Ba2LaMg [P4mm]; r2SCAN; total magnetic moment per atom 0.18 μB/atom
TmHBrCl [P6$_{3}$mc]; r2SCAN+rVV10; hydrogen electric field gradient (V$_{zz}$) -0.57 ×10²¹ V/m²; asymmetry parameter of the electric field gradient at H 0.00; magnitude of the H quadrupole coupling constant 0.039 MHz; highest nuclear quadrupole resonance frequency of hydrogen 0.029 MHz; bromine electric field gradient (V$_{zz}$) 5.53 ×10²¹ V/m²; asymmetry parameter of the electric field gradient at Br 0.00
SrIr4SnP2 [P4/mmm], 119Sn Mössbauer spectrum; r2SCAN; chemical isomer shift of tin relative to SnO$_{2}$ or CaSnO$_{3}$ 1.20 mm/s; tin quadrupole splitting Δ 0.25 mm/s; tin electric field gradient (V$_{zz}$) -3.05 ×10²¹ V/m²; asymmetry parameter of the electric field gradient at Sn 0.00
Ca3Ce2TiP6 [C2/m]; r2SCAN; energy separation between the two highest valence bands 0.00 eV
RuMnCa$_{2}$O$_{6}$ [P2$_{1}$/c]; r2SCAN+U; computed VBM-to-CBM gap of the insulating spin channel 2.09 eV
Pb$_{4}$P$_{6}$N$_{12}$S [I$\bar{4}$3m]; r2SCAN shifted to the HSE06 gap; long-wavelength limit of the optical refractive index n$_{∞}$ 2.27; ion-clamped dielectric constant 5.14; refractive index at 589 nm 2.36; Abbe value 19; energy at which direct absorption first reaches 1 per micrometre 3.62 eV; computed absorption onset energy minus bandgap 0.49 eV
AlCsP$_{2}$Se$_{6}$S [C2]; r2SCAN+rVV10 shifted to the HSE06 gap; refractive index at 589 nm nearly normal to the ab plane 2.44; n (E ∥ b, λ = 589 nm) 2.61; index of refraction at 589 nm along a principal axis tilted 7° from a 2.73
RhNi$_{3}$Sr$_{2}$Ge$_{4}$ [P$\bar{4}$m2]; r2SCAN; incompressibility 97 GPa
Tl$_{2}$GeAs$_{2}$S$_{6}$ [P$\bar{3}$]; r2SCAN+rVV10; density-of-states mass of conduction electrons 0.38 mₑ; conduction band effective density of states N$_{c}$ at 300 K 5.8e+18 cm⁻³; CB1–CB2 separation 1.38 eV; hole mass 1.1 mₑ; valence-band density-of-states effective mass 5.0 mₑ; effective density of states for holes at T = 300 K 2.8e+20 cm⁻³
YCa [P3m1]; r2SCAN; nearest-neighbour Y–Y distance 3.54 Å; nearest-neighbour Ca–Ca distance 3.74 Å
AmTl$_{3}$S$_{3}$ [P2$_{1}$/m]; HSE06; computed direct gap E$_{g}$^dir 1.55 eV
C20H34N2NiO10 [P-1]; r2SCAN+rVV10; saturation magnetization 0.045 T